According to HSE06 on r2SCAN+rVV10 geometries, wurtzite Al0.75Sc0.25N with Y on 16.7% of the cation sites (stress-free, one quasi-random Al28Sc12Y8N48 cell, lowest unconstrained path found for polarization reversal in 48 formula units) (remark: not checked against measurements) has a switching barrier of 43.2 meV per formula unit.
According to r2SCAN, fluorine at an interstitial site in zircon-type hafnium silicate has a Bader charge of the F atom (defect charge +1) of -0.89 e and a Bader charge of the F atom (defect charge -1) of -0.92 e.
At the ωB97X-D3(BJ) level, gaseous Mo(MeCp)(NO) (name: (methylcyclopentadienyl)(nitrosyl)molybdenum) (remark: a ground state's spin is unsure) shows a Hirshfeld charge on the Mo atom of 0.45 e, a Hirshfeld charge on the methylcyclopentadienyl ligand of -0.07 e, a Hirshfeld charge on the nitrosyl ligand of -0.38 e, a Hirshfeld spin population on the Mo atom of 2.08, a Hirshfeld spin population on the methylcyclopentadienyl ligand of 0.23 and a Hirshfeld spin population on the nitrosyl ligand of -0.32.
At the r2SCAN level, D019 MoIr<sub>3</sub> (remark: not checked against measurements) shows a product ρλ of resistivity and mean free path (constant mean free path, along a) of 9.59 ×10⁻¹⁶ Ω m², a product ρλ of resistivity and mean free path (constant mean free path, along c) of 8.43 ×10⁻¹⁶ Ω m² and a product ρλ of resistivity and mean free path (constant mean free path, averaged over directions) of 9.17 ×10⁻¹⁶ Ω m².
At the a collision-limit estimate on CCSD(T)//PBE0-D3(BJ) level, the gas-phase reaction SiCl3(NH2) → SiCl3 + NH2 (remark: not checked against measurements) shows a log10 of an upper bound on the high-pressure rate constant in s⁻¹ (200 °C) of -32.3, a log10 of an upper bound on the high-pressure rate constant in s⁻¹ (300 °C) of -23.6 and a log10 of an upper bound on the high-pressure rate constant in s⁻¹ (400 °C) of -17.4.
According to HSE06 on r2SCAN geometries, monoclinic β-Ga<sub>2</sub>O<sub>3</sub> (C2/m) with 8.33% of the Ga atoms replaced by Zr (3.2×10²¹ cm⁻³) (periodic array of neutral dopants, site beside 6 O, at the undoped r2SCAN lattice, no spin-orbit coupling) (remark: not checked against measurements; the Fermi level is uncertain) has a Fermi level above the conduction band edge of 1.819 eV.
According to r2SCAN+rVV10, initially bare β-Si3N4(10-10), after replacing 2 N by 3 O at 4.5 places per nm² (1.32 nm² cell) (remark: a rebuilt layer, which a real surface needn't reach; the slab may be too thin) has a highest occupied level of the slab's upper half (relative to vacuum) of -6.98 eV and a lowest unoccupied level of the slab's upper half (relative to vacuum) of -1.52 eV.
According to r2SCAN+rVV10, the reaction O-H* + SiMe3(NC4H8) → O-SiMe3* + pyrrolidine (first ligand exchange) on α-cristobalite SiO<sub>2</sub>(101) with 4.9 Q3 silanols (single Si-OH) per nm² (1.63 nm² cell) has a zero-point correction to the activation barrier (from the adsorbed state) of 0.04 eV, a zero-point correction to the transition-state energy (relative to the separated reactants) of 0.04 eV, a zero-point correction to the adsorption energy before reaction of 0.00 eV and a zero-point correction to the reaction energy (from the separated reactants to the separated products) of 0.05 eV.
At the r2SCAN level, intermetallic CaPt<sub>5</sub> in No. 191 (remark: not checked against measurements) shows an electron-phonon coupling constant λ of 0.376, a transport electron-phonon coupling constant λ_tr (along a) of 0.416, a transport electron-phonon coupling constant λ_tr (along c) of 0.401 and a logarithmic average phonon energy ω_log of 9.78 meV.
At the r2SCAN-D4//ωB97X-D3(BJ) level, the gas-phase ion-pair formation e⁻ + nPrCOOH → CH3CH2CHC(O)OH⁺ (rearranged) + H⁻ + e⁻ (parent molecule: butyric acid) (remark: not checked against measurements) shows a thermochemical threshold energy at 0 K of 9.76 eV.
According to harmonic transition-state theory on optB88-vdW//rev-vdW-DF2, the elementary reaction chain-C6* → CCCC* + C2* on IrAl(110) (Al/Ir termination) (chain-C6: a chain of bare carbon atoms) (remark: the same calculation in rev-vdW-DF2 missed its lab check on barriers) has a log10 of the forward rate constant in s⁻¹ (200 °C) of -1.5, a log10 of the forward rate constant in s⁻¹ (300 °C) of 0.9, a log10 of the forward rate constant in s⁻¹ (400 °C) of 2.6 and a log10 of the backward rate constant in s⁻¹ (300 °C, per site at unit coverages) of 0.3.
At the CCSD(T)//ωB97X-D3(BJ) level, gas-phase negative ion production via e⁻ + (CF<sub>3</sub>)<sub>2</sub>C=CH<sub>2</sub> → CF<sub>3</sub>C(CF<sub>2</sub>)CH<sub>2</sub> + F⁻ (parent molecule: hexafluoroisobutene) (remark: not checked against measurements) shows a thermochemical threshold energy at 0 K of 1.59 eV.
According to PBE0-D3(BJ), the gas-phase reaction BMe2Cl → BMeCl + Me (remark: not checked against measurements) has a bond dissociation enthalpy at 298 K of 427.8 kJ/mol and a reaction entropy at 298 K and 1 bar of 171 J/(mol K).
According to HSE06 on r2SCAN geometries, an O atom (bonded to 1 In, 1 Ga and 2 Zn; 2.50 Å from the defect) at an O vacancy holding one H (charge +1; as H on metal; the missing O was bonded to 2 In, 1 Ga and 1 Zn; nearest metals In at 2.0 Å, In at 2.2 Å, Zn at 2.5 Å, Ga at 2.8 Å and Zn at 3.6 Å) in amorphous In-Ga-Zn oxide (In:Ga:Zn = 5:1:3) (remark: such values missed their lab check; a learned potential made the glass; the structure isn't a minimum in HSE06) has a quadrupole coupling C_Q of ¹⁷O of -3.40 MHz.
At the DD-r2SCAN level, cobalt at an interstitial site in monoclinic hafnia in No. 14 (net spin 1 μB at charge 0 and 0 μB at charge -1) (remark: such values missed their lab check) shows a relaxation energy (charge 0, from the geometry of charge -1) of 0.94 eV, a Huang Rhys factor (charge 0, from the geometry of charge -1) of 30, an effective phonon energy (charge 0, along the 0/-1 configuration coordinate) of 24 meV, a relaxation energy (charge -1, from the geometry of charge 0) of 0.89 eV, a Huang Rhys factor (charge -1, from the geometry of charge 0) of 29 and an effective phonon energy (charge -1, along the 0/-1 configuration coordinate) of 24 meV.
According to RPBE + transition-state theory with r2SCAN vibrations, the Al vacancy on Al-terminated θ-CuAl2(110) (top atoms shifted to the lowest form found in the cut's own cell) (remark: the same calculation in r2SCAN missed its lab check on pure metals' adatoms; the path runs obliquely to this direction) has a log10 of the defect's own diffusion coefficient in cm²/s at 300 °C (along [1-11]) of -7.8, a log10 of the surface mass-transport diffusivity δD in cm³/s at 100 °C (along [1-11], stoichiometric crystal) of -23.5, a log10 of the surface mass-transport diffusivity δD in cm³/s at 300 °C (along [1-11], stoichiometric crystal) of -19.0 and a log10 of the surface mass-transport diffusivity δD in cm³/s at 400 °C (along [1-11], stoichiometric crystal) of -17.8.
At the PBEsol ΔSCF on r2SCAN+rVV10 geometries level, a surface Si atom (bonded to 3 Si, and to N of the adsorbate; 0.4 Å below the adsorbate-free surface's top heavy atom) beside intact adsorbed aniline on bare Si(100), with buckled dimers (p(2×2)) (coverage 0.85 per nm²) shows a core-level Si 2p3/2 binding energy (from the vacuum level of the adsorbate-free surface, calibrated to one measured line) of 105.14 eV and a core-level Si 2p3/2 binding-energy shift (relative to the substrate's own line) of 0.79 eV.
According to r2SCAN, Ta at the (21-31) twin boundary in hcp Ru (one solute atom per 0.93 nm²) (remark: not checked against measurements; the host has moments that may be an artifact) has a free-surface segregation energy from a substitutional site in bulk Ru (negative if bound) (solute at its most stable site on either fracture surface) of -0.54 eV.
At the r2SCAN+rVV10 level, an m-ZrO<sub>2</sub> (010) slab in vacuum (P21/c, 6 cation layers) (at +3% biaxial strain, bare) (remark: not checked against measurements) shows a polar displacement of the cations relative to the anions in the film's middle (in-plane magnitude) of 0.154 Å and a polar displacement of the cations relative to the anions in the film's middle (out-of-plane magnitude) of 0.000 Å.
According to ωB97M-V/SMD//B3LYP-D4 with no outer waters, the aqueous conversion of [VO2(H3PO4)(H2O)3]⁺ (distorted octahedral, singlet, ligand bound by 1 phosphoryl O, protonated at phosphoryl O ×3) to [VO2(H3PO4)(H2O)2]⁺ (trigonal bipyramidal, singlet, ligand bound by 1 phosphoryl O, protonated at phosphoryl O ×3) (balanced by liquid water; ligand, in any protonation state: phosphate) (remark: not checked against measurements) has a standard Gibbs energy change at 25 °C of 2.8 kJ/mol.
At the r2SCAN+rVV10//rev-vdW-DF2 level, the surface reaction cyclo[CCHCHCHCH]* → cyclo[CCCHCHCH]* + H* over the Si-terminated (10-12) plane of NbSi<sub>2</sub> (remark: not checked against measurements; the surface itself rearranges) shows a reaction energy (each species adsorbed separately) of -0.51 eV.
According to LAK, nickel monoboride in No. 63 (r2SCAN structure, axes a < c < b) has a ballistic conductance per area (across the (001) plane) of 0.841 ×10¹⁵ S/m², a ballistic conductance per area (across the (100) plane) of 0.584 ×10¹⁵ S/m², a ballistic conductance per area (across the (010) plane) of 0.693 ×10¹⁵ S/m², a ballistic conductance per area (across the (110) plane) of 0.602 ×10¹⁵ S/m², a ballistic conductance per area (across the (101) plane) of 0.675 ×10¹⁵ S/m² and a ballistic conductance per area (across the (011) plane) of 0.790 ×10¹⁵ S/m².
According to HSE06 on r2SCAN+rVV10 geometries, rock salt AlN with Mg on 16.7% of the cation sites and Hf on 16.7% of the cation sites (stress-free, one quasi-random Al32Mg8Hf8N48 cell) (remark: this method missed its lab check) has a calculated band gap (counting any defect levels) of 2.96 eV.
According to r2SCAN ΔSCF on r2SCAN+rVV10 geometries, a C atom (in C8H10O2Ru; bonded to 2 H, C and Ru; one of 2 alike) of reacted tricarbonyl(2,3-dimethylbutadiene)ruthenium (split into C8H10O2Ru (on W) and CO (on W)) on bare (110)-oriented tungsten surface (coverage 0.88 per nm²) (remark: not checked against measurements; other products may be lower) has an initial-state part of the C 1s shift (relative to C bonded to 2 H, C and Ru in gaseous Ru(dmbd)(CO)3, after adding the adsorbate-free surface's work function) of 0.76 eV.